Simulation summary

Q: What does VASP (HSE06 single points, Freysoldt) give for an uncomplexed tantalum point defect in HfO<sub>2</sub> with μ(O) at −4 eV relative to its reference (remark: Fermi level 2 eV below the conduction edge)?
A: The formation energy E<sub>f</sub> is -0.171 eV.